Computed values

formula, symmetry, system, method, remark, result
α-aluminum oxide, No. 167, "C–Ga complex (C_{Al}–Ga_{Al}), global-minimum configuration found for each charge state", DD-r2SCAN, not checked against measurements, "algebraically smallest eigenvalue of Pij, the elastic dipole tensor, in the +1 charge state with EF at the valence-band edge (positive if the crystal expands) 0.9 eV; intermediate principal double-force moment of the defect (elastic dipole, positive = expansive), charge +1, Fermi level at the top of the valence band 1.6 eV; elastic dipole tensor, max. principal value (q = +1, EF at VBM, > 0 for expansion) 20.0 eV"
4H-silicon carbide, No. 186, "complex of vanadium on the Si site and a C interstitial, global-minimum configuration found for each charge state", DFT-HSE06, not checked against measurements, "P_min (q = 0), lowest principal value of the elastic dipole tensor Pij (P > 0 for expansion) 8.7 eV; intermediate eigenvalue of the elastic dipole tensor in charge state 0 (positive for lattice expansion) 16.1 eV; largest eigenvalue of the defect force-dipole tensor at charge 0 (positive when the defect expands the lattice) 34.7 eV"
rutile stannic oxide, No. 136, "Al–Ta complex (Al_{Sn}–Ta_{Sn}), global-minimum configuration found for each charge state", DFT-r2SCAN, not checked against measurements, "P_min (q = 0), lowest principal value of the elastic dipole tensor Pij (P > 0 for expansion) -18.6 eV; intermediate eigenvalue of the elastic dipole tensor in charge state 0 (positive for lattice expansion) -13.7 eV; largest eigenvalue of the defect force-dipole tensor at charge 0 (positive when the defect expands the lattice) -9.7 eV"
alpha-quartz germania, No. 152, "interstitial Ti, ground-state configuration along the migration path", DFT-PBEsol, not checked against measurements, "algebraically smallest eigenvalue of Pij, the elastic dipole tensor, in the +2 charge state with EF at the valence-band edge (positive if the crystal expands) 1.0 eV; intermediate principal double-force moment of the defect (elastic dipole, positive = expansive), charge +2, Fermi level at the top of the valence band 4.6 eV; elastic dipole tensor, max. principal value (q = +2, EF at VBM, > 0 for expansion) 8.9 eV"
diamond cubic silicon, No. 227, "S–Te complex (S_{Si}–Te_{Si}), global-minimum configuration found for each charge state", DD-r2SCAN, -, "algebraically smallest eigenvalue of Pij, the elastic dipole tensor, in the +2 charge state with EF at the valence-band edge (positive if the crystal expands) 3.4 eV; intermediate principal double-force moment of the defect (elastic dipole, positive = expansive), charge +2, Fermi level at the top of the valence band 3.4 eV; elastic dipole tensor, max. principal value (q = +2, EF at VBM, > 0 for expansion) 18.1 eV"
hexagonal gallium(III) nitride, -, "Ge–Li complex (Ge_{Ga}–Li_{Ga}), global-minimum configuration found for each charge state", DFT-HSE06, not checked against measurements, "algebraically smallest eigenvalue of Pij, the elastic dipole tensor, in the -1 charge state with EF at the valence-band edge (positive if the crystal expands) -1.4 eV; intermediate principal double-force moment of the defect (elastic dipole, positive = expansive), charge -1, Fermi level at the top of the valence band -1.1 eV; elastic dipole tensor, max. principal value (q = -1, EF at VBM, > 0 for expansion) 0.6 eV"
diamond-cubic Ge, Fd-3m, "Pd on Ge's site, in its lowest form at each charge", DFT-HSE06, the spin is unsure, "P_min (q = 0), lowest principal value of the elastic dipole tensor Pij (P > 0 for expansion) -5.1 eV; intermediate eigenvalue of the elastic dipole tensor in charge state 0 (positive for lattice expansion) -5.1 eV; largest eigenvalue of the defect force-dipole tensor at charge 0 (positive when the defect expands the lattice) 7.6 eV"
wurtzite zinc(II) oxide, No. 186, "S–vacancy complex (S_{O}–V_{Zn}), global-minimum configuration found for each charge state", DFT-r2SCAN, not checked against measurements, "algebraically smallest eigenvalue of Pij, the elastic dipole tensor, in the -2 charge state with EF at the valence-band edge (positive if the crystal expands) 4.5 eV; intermediate principal double-force moment of the defect (elastic dipole, positive = expansive), charge -2, Fermi level at the top of the valence band 5.5 eV; elastic dipole tensor, max. principal value (q = -2, EF at VBM, > 0 for expansion) 6.1 eV"
alpha-quartz silicon dioxide, No. 154, "Sn–Zr complex (Sn_{Si}–Zr_{Si}), global-minimum configuration found for each charge state", DD-r2SCAN, the supercell may bias an open shell's anisotropy; not checked against measurements, "algebraically smallest eigenvalue of Pij, the elastic dipole tensor, in the +1 charge state with EF at the valence-band edge (positive if the crystal expands) -3.6 eV; intermediate principal double-force moment of the defect (elastic dipole, positive = expansive), charge +1, Fermi level at the top of the valence band 1.6 eV; elastic dipole tensor, max. principal value (q = +1, EF at VBM, > 0 for expansion) 12.0 eV"